1. CdZn2In2O6 (R3m): PBE+D3(BJ) computed widest DOS gap near the Fermi level EF 0.243 eV, computed ε(lowest unoccupied) − ε(highest occupied) 0.243 eV
2. (001) FeSi-type OsSi surface (P213), 4.7 Å film: r²SCAN computed band gap Eg 0.00 eV; vs measured: bulk OsSi (cubic FeSi type, P213): band gap = 0.34 eV (300 K)